Q: What does ωB97M-V//r²SCAN+rVV10 give for the reaction [C4H10O2Si]H* + MoO2Cl2 → [C4H10O2Si]MoO2Cl* + HCl at a full inhibitor layer of butyltrihydroxysilane (bound by Si(nBu)(OH)3 + H* → SiC4H11O2* + H2O; 2.8 per nm²), less one molecule per cell, on a-SiO₂ (4.1 OH/nm²) (slab cell with a surface area of 1.45 nm²) (remark: not checked against measurements; one patch of a glass that a learned potential made; the slab has a lower form)?
A: The reaction energy (from the separated reactants to the adsorbed products) is -0.74 eV.

Q: What does RPBE//rev-vdW-DF2 give for the loss of one F atom from adsorbed Al(CH₃)F₂ to the Mo(111) surface, leaving Al(CH₃)F* and F* (remark: this method puts whole depositions too far uphill)?
A: The reaction energy (each species adsorbed separately) is 0.43 eV.